First-principles data

Formula & Symmetry & System & Method & Remark & Result \\
\hline
ordered Sn$_{0.5}$Si$_{2.5}$N$_{4}$ & Pm & neutral Sn interstitial, supercell size: 28 atoms & GFN1-xTB (tight binding) & - & computed occupied-unoccupied gap 0.605 eV \\
In$_{2}$Ga$_{2}$SSe$_{3}$ & P3m1 & Pb on the In site (next to 1 Ga and 3 S), with 12.5% lead & PBE+D3(BJ) & doubtful: the moment doesn't fit the electron count, so bands are partly filled on this k-mesh & computed occupied-unoccupied gap 0.000 eV \\
MgSn$_{4}$GeO$_{6}$ & Pmm2 & - & LDA & - & computed occupied-unoccupied gap 0.195 eV \\
ScGaAlInO$_{6}$ & R3 & Hg on the Al site, 1-in-4 replacement & vdW-DF-C09 & - & computed occupied-unoccupied gap 0.000 eV \\
In$_{2}$AlAs$_{2}$Sb & P3m1 & Cd on the In site (next to 3 As and 1 Sb), with 25% cadmium & LDA & - & computed occupied-unoccupied gap 0.000 eV \\
olivine-type Mn$_{2}$SiS$_{4}$ & Pnma & Al on the Mn site (site 2 of 2), 1-in-8 replacement & PBEsol & - & computed occupied-unoccupied gap 0.000 eV \\
ordered In$_{0.75}$Ga$_{0.25}$Se & P3m1 & - & LDA & - & computed occupied-unoccupied gap 0.122 eV \\
IrCoSi2 & P21 & neutral Ir vacancy, 32-atom cell & RPBE & - & computed occupied-unoccupied gap 0.000 eV \\
ordered Ge$_{0.125}$Si$_{0.875}$ & R3m & neutral Si vacancy (site 6 of 7), supercell size: 32 atoms & LAK & - & computed occupied-unoccupied gap 0.000 eV \\
SiGe & P3m1 & S substituting for Ge (site 3 of 6), 1 in 18 & GFN1-xTB (tight binding) & - & computed occupied-unoccupied gap 0.000 eV \\
NaAgN2O4 & Cm & C substituting for N (site 2 of 2), 25% C & HSE06@PBE & - & computed occupied-unoccupied gap 2.007 eV; total magnetization of the cell 1 μB; maximum local spin moment 0.174 μB \\
Ge$_{5}$Si$_{9}$ & Cm & neutral Si vacancy (site 5 of 9), supercell size: 42 atoms & GFN1-xTB (tight binding) & - & computed occupied-unoccupied gap 0.000 eV \\
low-temperature Mn$_{4}$Al$_{11}$ & - & Mo on the Mn site (site 1 of 2), 1-in-8 replacement & LDA & - & computed occupied-unoccupied gap 0.000 eV \\
ordered WS$_{1.5}$Se$_{0.5}$ & P3m1 & vanadium on the W site (site 2 of 4), with 25% vanadium & PBEsol & doubtful: the moment doesn't fit the electron count, so bands are partly filled on this k-mesh & computed occupied-unoccupied gap 0.000 eV \\
hexagonal GST-147 & - & neutral Te vacancy (site 3 of 4), supercell size: 36 atoms & HSE06@PBE & - & computed occupied-unoccupied gap 0.183 eV \\
zinc silicon nitride (ZnSiN$_{2}$) & R3m & neutral Zn vacancy, supercell size: 28 atoms & HSEsol & - & computed occupied-unoccupied gap 1.127 eV; total magnetization of the cell 1.999 μB; maximum local spin moment 0.402 μB \\
ordered AlP$_{0.75}$Sb$_{0.25}$ & R3m & - & PBEsol & - & computed occupied-unoccupied gap 0.083 eV \\
Hf$_{2}$TiS$_{6}$ & P-3m1 & In on the Hf site, with 25% indium & r2SCAN & - & computed occupied-unoccupied gap 0.000 eV \\
In$_{2}$BSbAs$_{2}$ & Cm & - & PBE+D3(BJ) & - & computed occupied-unoccupied gap 0.066 eV \\
rutile MnF2 & P42/mnm & Fe substituting for Mn, 1 in 8 & HSE06 & - & computed occupied-unoccupied gap 3.589 eV; total magnetization of the cell 1 μB; maximum local spin moment 4.642 μB \\
In$_{4}$Al$_{2}$AsSb$_{5}$ & P3m1 & - & PBE & - & computed occupied-unoccupied gap 0.000 eV \\
ordered InSb$_{0.75}$As$_{0.25}$ & P-43m & Hg on the In site, 1-in-16 replacement & r2SCAN & - & computed occupied-unoccupied gap 0.000 eV \\
Ga3Al5N3As5 & Cm & neutral N-on-As antisite (site 3 of 5), 32-atom cell & HSEsol & doubtful: the step to a band edge, which was taken from another method's bands, may not hold here & computed occupied-unoccupied gap 0.000 eV \\
Ca$_{3}$Ag$_{3}$P$_{2}$As & P31m & neutral Ag vacancy, supercell size: 27 atoms & LDA & - & computed occupied-unoccupied gap 0.000 eV \\
Al$_{6}$O & R-3m & N on the O site, 1-in-4 replacement & HSE06 & - & computed occupied-unoccupied gap 0.000 eV \\
hexagonal HgO & P3121 & neutral Hg interstitial, 24-atom cell & HSE06@PBE & - & computed occupied-unoccupied gap 0.587 eV \\
ordered GaTe$_{0.5}$Se$_{0.5}$ & P-6m2 & neutral Se vacancy, supercell size: 32 atoms & PBE+D3(BJ) & - & computed occupied-unoccupied gap 0.000 eV \\
Ga$_{3}$Al$_{2}$As$_{2}$Sb$_{3}$ & Cm & neutral Ga vacancy (next to 1 As and 3 Sb), supercell size: 30 atoms & PBEsol & - & computed occupied-unoccupied gap 0.000 eV \\
ordered Ta$_{0.5}$Nb$_{0.5}$P & Imm2 & Ge on the P site (next to 4 Nb and 2 Ta), 1-in-18 replacement & r2SCAN & - & computed occupied-unoccupied gap 0.000 eV \\
Zn$_{3}$In$_{2}$S$_{6}$ & P3m1 & - & PBE+D3(BJ) & - & computed occupied-unoccupied gap 0.128 eV \\
gallium antimonide-I & - & Cd on the Ga site, with 6.25% cadmium & PBE & - & computed occupied-unoccupied gap 0.000 eV \\
aluminum thiophosphate (AlPS$_{4}$) & I222 & I on the S site, with 4.17% iodine & HSE06 & - & computed occupied-unoccupied gap 1.357 eV; maximum local spin moment 0.233 μB \\